Calculated properties

## wurtzite GaN (P63mc), P on N's site next to a vacancy of Ga, charge -3, Cs symmetry
r2SCAN meta-GGA results
mean distance from P to 3 Ga neighbours (for the defect's P): 2.234 Å
net spin moment: 0 μB